Computed values

With PBE0-D3(BJ)//ωB97X-D3(BJ), we obtain for gaseous GaEtCl2 (name: dichloro(ethyl)gallium) an IP_vert of 10.31 eV.